Calculated properties

Within r²SCAN, SiS2 (Pna21) (at 300 K) is found to have a lattice thermal conductivity of 7.1 W/(m K), an isotopically pure lattice thermal conductivity of 7.2 W/(m K), a lattice thermal conductivity in 100 nm grains of 4.5 W/(m K), a lattice thermal diffusivity of 4.6 mm²/s, an isochoric heat capacity of 1.53 MJ/(m³ K) and a heat capacity weighted anharmonic linewidth percent of frequency of 0.86.